With HSE06 with spin-orbit coupling where it matters, at 300 K, we obtain for CdO₆Sb₂ (P3̄1m) an n-type DOS effective mass m_d* at the HSE06 level of 0.28 m₀.
With r²SCAN+rVV10, we obtain for AgSe₈Sn₄ (R3̄m) a volume per atom of 25.9 Å^3/atom.